Computed values

We ran HISS on the (11$\bar{2}$0) surface plane of HgZn$_3$Se$_4$ (P3m1, trigonal) (6.1 Å thick film) (remark: doubtful: it includes the strain energy of another functional's geometry) and found that its γ$_{surf}$ is 0.30 J/m2.
When the (110) surface plane of Ba$_3$ZnN$_2$O (P4/mmm, tetragonal) (14.4 Å thick film) is calculated with SevenNet-0+D3(BJ) (machine-learned potential), the γ$_{surf}$ is 0.45 J/m2.
We ran r²SCAN+rVV10 on the (100) surface plane of Fe$_5$Rh (C2/m, monoclinic) (17.2 Å thick film) (remark: doubtful: it includes the strain energy of another functional's geometry) and found that its γ$_{surf}$ is 2.82 J/m2.
When the (010) surface of In2B2PAs3 (Cm) (7.5 Å film) is calculated with DFT-LDA (remark: doubtful: it includes the strain energy of another functional's geometry), the γ$_{surf}$ is 0.41 J/m2.